K2Fe(CO3)(PO4) (P21/m) by r2SCAN+U => ΔEf -2.1 eV per atom
silver iridium oxide (Ag2IrO4) (C2/m) by DFT (r2SCAN) => ΔEf -0.5 eV per atom
Er5Au2Sb (I4/mcm) by DFT (r2SCAN) => ΔEf -0.9 eV per atom
Y6CoTe5 (C2/m) by r2SCAN+rVV10 => ΔEf -1.4 eV per atom
C6H2CdN2O4 (P21/c) by r2SCAN+rVV10 => ΔEf -0.5 eV per atom
intermetallic TiNi9Al2 (P4/mmm) by DFT (r2SCAN) => ΔEf -0.4 eV per atom
intermetallic Hf2PtAu (P21/m) by DFT (r2SCAN) => ΔEf -0.9 eV per atom
intermetallic Mg2Pd3Al2 (R-3m) by DFT (r2SCAN) => ΔEf -0.7 eV per atom
strontium bismuth hydride (Sr5Bi3H) (I4/mcm) by r2SCAN+rVV10 => ΔEf -1.1 eV per atom
barium yttrium aluminum telluride (BaYAlTe4) (P21/m) by r2SCAN+rVV10 => ΔEf -1.4 eV per atom
thallium uranium titanium selenide (Tl2U2TiSe6) (C2/m) by r2SCAN+rVV10 => ΔEf -1.2 eV per atom
intermetallic Mg8IrGa2 (C2/m) by DFT (r2SCAN) => ΔEf -0.2 eV per atom